ScBiO3 (space group C2/m) was studied in HSE06 hybrid DFT, where its formation energy equals -2.44 eV/atom. HfCdCu2Se4 (space group Aem2, No. 39) was studied in r2SCAN meta-GGA, where its volume equals 24.5 Å³/atom.